a-InGaZnO₄, O atom (bonded to 2 In and 1 Ga; to 1 In and 2 Ga without the defect; 3.20 Å from the defect) at an O vacancy (charge 0; the missing O was bonded to 1 In, 1 Ga and 2 Zn; nearest metals Zn at 1.5 Å, Ga at 2.0 Å, Zn at 2.3 Å, In at 2.9 Å and Ga at 3.3 Å)
functional: r²SCAN
remark: such values missed their lab check; a learned potential made the glass
nuclear quadrupole coupling constant C_Q of ¹⁷O: 5.34 MHz
η (EFG): 0.36